Computed values

According to SevenNet-0 (machine-learned potential), Zn substituting for Ag (ZnAg) in AgCu6 (I4/mmm, tetragonal) (1 in 5) has a substitution energy of -0.61 eV.
At the HSE06 level, W substituting for Ta in Ta2VO6 (P42/mnm) (1 in 8) (remark: not the ground state; doubtful) shows a calculated widest gap near the Fermi level of 0.909 eV, a calculated gap between filled and empty levels of 0.909 eV, a net spin moment of the cell of 11 μB and a largest spin moment on one atom of 2.546 μB.
At the PBEsol level, Hg substituting for Al (HgAl) (6-fold site) in mullite-type Bi2Al4O9 (1 in 8) shows a calculated widest gap near the Fermi level of 1.634 eV and a calculated gap between filled and empty levels of 0.000 eV.
At the HSE06 level, the (11-20) surface of Ba2AuCuAs2 (P-6m2) (11.0 Å film) (remark: doubtful: it includes the strain energy of another functional's geometry) shows a surface energy of 0.67 J/m2.
At the PBEsol level, the (010) Bi2S2Se surface (Immm, orthorhombic) (11.1 Å film) shows an ionization energy of 5.14 eV.
According to PBEsol, a neutral Ag monovacancy (VAg) (site 1 of 2) in Ag4Zn3 (I4/mmm, tetragonal) (35-atom cell, Zn-rich) has a formation energy of 0.51 eV.
According to HSE06, Y substituting for Pd in pyrite-type PdN2 (Pa-3) (12.5% Y) has a calculated gap between filled and empty levels of 0.000 eV.
At the MS0 level, a neutral Mg monovacancy (VMg) in CaMg2MnSe4 (Fmmm, orthorhombic) (32-atom cell) shows a net spin moment of the cell of 2 μB and a largest spin moment on one atom of 4.382 μB.